Calculated properties

At the r2SCAN on r2SCAN+rVV10 geometries level, a surface Hf atom (bonded to 7 O, and to O of the adsorbate; 3.3 Å below the adsorbate-free surface's top heavy atom) beside reacted MeSO3H (split into CH3O3S (on Hf) and H (on O)) on a-HfO2 functionalized with OH at 6.7 groups/nm² (θ = 0.84 nm⁻²) (remark: one small patch, and a learned potential made the glass; other products may be lower) shows a ground-state q_Bader(Hf) of 2.66 e and an atoms-in-molecules (AIM) charge on Hf with the core vacancy present and its charge counted of 2.80 e.

At the r²SCAN level, a C–C defect pair (C_{O}–C_{O}) in hafnium zirconate (HfZrO4) in Pc (polar orthorhombic phase, alternating Hf and Zr (001) layers, charge state +2, one O site coordinated by 2 Hf (2.04–2.13 Å) and 1 Zr (2.17 Å), the other by 2 Hf (2.04–2.14 Å) and 1 Zr (2.17 Å)) (remark: leaves out electrons in basins with no nucleus) shows a Bader partial charge q on one hafnium atom lying 2.1 Å from the defect center of 2.54 e, a Bader partial charge q on one oxygen atom lying 2.5 Å from the defect center of -1.31 e, a Bader partial charge q on one hafnium atom lying 2.5 Å from the defect center of 2.61 e, a Bader partial charge q on one zirconium atom lying 2.6 Å from the defect center of 2.62 e, a Bader partial charge q on one oxygen atom lying 2.6 Å from the defect center of -1.32 e and a Bader partial charge q on one oxygen atom lying 2.7 Å from the defect center of -1.31 e.

At the r2SCAN on r2SCAN+rVV10 geometries level, a Hf atom (in Cl3H2Hf2O3; bonded to 2 O and 3 Cl) of the adsorbed product of the step Hf-O-H* + HfCl4 → Hf-O-HfCl3* + HCl (earlier: HfCl4 binds at O-H and loses Cl as HCl, then H2O replaces the grafted group's Cl with OH, releasing HCl (three times)) on α-cristobalite SiO2(101) with 4.9 single silanols per nm² (coverage 0.61 per nm²) (remark: the product may have lower forms) shows a ground-state q_Bader(Hf) of 2.44 e, an atoms-in-molecules (AIM) charge on Hf with the core vacancy present and its charge counted of 2.50 e and a screening electrons gained by the adsorbate with the core hole (Bader count, which overstates charge transfer) of 0.11.

At the r2SCAN on r2SCAN+rVV10 geometries level, a Hf atom (in C4H15HfN4; bonded to 3 N, and to 2 N of the surface) of the adsorbed product of the step N-Hf(NMe2)3* + N2H4 → N-Hf(NMe2)2(NHNH2)* + HNMe2 (earlier: Hf(NMe2)4 binds at N-H and loses NMe2 as HNMe2) on β-Si3N4(0001) with 6.0 NH2 and 6.0 NH per nm² (coverage 0.67 per nm²) (remark: the product may have lower forms) shows a ground-state q_Bader(Hf) of 2.40 e, an atoms-in-molecules (AIM) charge on Hf with the core vacancy present and its charge counted of 2.40 e and a screening electrons gained by the adsorbate with the core hole (Bader count, which overstates charge transfer) of 0.36.

According to r2SCAN on r2SCAN+rVV10 geometries, a Hf atom (in Cl2Hf; bonded to 2 Cl, and to 2 O of the surface) of the adsorbed product of the step O-H* + O-HfCl3* → (O)2HfCl2* + HCl (earlier: HfCl4 binds at O-H and loses Cl as HCl) on Si(100)-(2×1) slab with one OH at the same end of every dimer in a row and one H at the opposite end (θ = 0.85 nm⁻²) (remark: the product may have lower forms) has a ground-state q_Bader(Hf) of 2.44 e.